Simulation summary

tetragonal Zn₄SbTe₂I (space group I-42m, No. 121) was studied in DFT-r2SCAN, where its calculated band gap equals 1.68 eV.

MgSn(BO3)2 (space group R-3) (temperature: 300) was studied in DFT-r2SCAN, where its lattice thermal conductivity in its best direction at 300 K by the Boltzmann equation in r2SCAN equals 17.36 W/(m K), its mean lattice thermal conductivity with one isotope of each element at 300 K by the Boltzmann equation in r2SCAN equals 16.34 W/(m K), its share of the heat-carrying phonons' scattering that is by four-phonon collisions at 300 K by the Boltzmann equation in r2SCAN equals 2.9 %, its free path beyond which half of the heat is carried at 300 K by the Boltzmann equation in r2SCAN equals 58.5 nm, its lattice thermal conductivity along a at 300 K by the Boltzmann equation in r2SCAN equals 17.36 W/(m K) and its lattice thermal conductivity along b at 300 K by the Boltzmann equation in r2SCAN equals 17.36 W/(m K).

cubic Pd₃Ga (space group Pm-3m, No. 221) was studied in DFT-r2SCAN, where its net moment equals 0.00 μB per atom.

Within r²SCAN+rVV10, trigonal Cu₃ZrTeI₅ (space group P3₁, No. 144) is found to have a bulk modulus of 21 GPa.

Pd3Bi5Te (space group I4mm) was studied in DFT-PBEsol, where its density equals 11.52 g/cm³, its energy above competing phases equals 105 meV/atom and its states at Fermi level equals 0.45 per eV per atom.

rhombohedral NiPtO₃ (space group R3c, No. 161) (temperature: 300) was studied in DFT-HSE06 (remark: without scattering by spins), where its lattice thermal conductivity in its best direction at 300 K by the Boltzmann equation in HSE06 equals 50.48 W/(m K), its mean lattice thermal conductivity with one isotope of each element at 300 K by the Boltzmann equation in HSE06 equals 45.93 W/(m K), its lattice thermal conductivity along a at 300 K by the Boltzmann equation in HSE06 equals 42.70 W/(m K), its lattice thermal conductivity along b at 300 K by the Boltzmann equation in HSE06 equals 42.70 W/(m K) and its lattice thermal conductivity along c at 300 K by the Boltzmann equation in HSE06 equals 50.48 W/(m K).

Within DFT-r2SCAN, Mn2IrBe3 (space group P63/mmc) is found to have a density of 8.12 g/cm³, an energy above competing phases of 69 meV/atom, a cohesive energy of 4.54 eV/atom and a states at Fermi level of 0.34 per eV per atom.

Within DFT-r2SCAN, the (20-23) face of hexagonal lanthanum monosulfide (space group P6₃/mmc, No. 194) is found to have a work function of 2.52 eV. Measurements on LaS (phase not stated) find a work function of 3.73 eV (1500 K, thermionic emission).